Calculated properties

1. Al₁₃Cr₄Si₄ [F4̄3m, #216], compare: mixture: LDA against the same mixture relaxed again LDA decomposition energy (compound minus competing-phase mixture) -115 meV/atom